Calculated properties

Crystal, Symmetry, System, Functional, Result, experimental value
LiPbHoSe3, #62, -, r²SCAN+rVV10, shear modulus 28 GPa; Young's modulus 71 GPa, -
Cs3B3Se10, #2, -, r²SCAN+rVV10, shear modulus 11 GPa; Young's modulus 27 GPa, -
(100) Sc5Ge4 surface, #62, -, DFT-PBEsol, surface energy 1.4 J/m², -
hcp cobalt metal, #194, -, DFT-r2SCAN, calculated band gap 0.0 eV, "band gap = 0 eV (a metal, no gap)"
Ba5Ce4ZrO15, #12, -, DFT-HSE06, density 6.37 g/cm³; energy above competing phases 9 meV/atom, -
Sr2InF7, #14, -, "HSE06, on the structure from r²SCAN, of the electrons alone, at long wavelengths", birefringence in HSE06 0.008; refractive index in HSE06 1.504, -
MgGaAlTe4, #82, "temperature: 300, mass of: Mg, mass: 112.4", "Boltzmann equation in r²SCAN, with Mg's mass set to 112.4", "mean lattice thermal conductivity at 300 K by the Boltzmann equation in r2SCAN, with one element's mass changed 3.92 W/(m K); lattice thermal conductivity in its best direction at 300 K by the Boltzmann equation in r2SCAN, with one element's mass changed 4.49 W/(m K); lattice thermal conductivity in its worst direction at 300 K by the Boltzmann equation in r2SCAN, with one element's mass changed 3.64 W/(m K); ratio of the best direction's lattice thermal conductivity to the worst's at 300 K by the Boltzmann equation in r2SCAN, with one element's mass changed 1.23; mean lattice thermal conductivity with one isotope of each element at 300 K by the Boltzmann equation in r2SCAN, with one element's mass changed 4.01 W/(m K); mean width of the phonons, as a share of their frequency, at 300 K by the Boltzmann equation in r2SCAN, with one element's mass changed 0.95 %", -
NaErTi2O6, #31, -, r²SCANh, "electronic permittivity 5.12; lowest optical vibration at Γ 100 cm⁻¹; highest vibration at Γ, with the longitudinal shift 833 cm⁻¹", -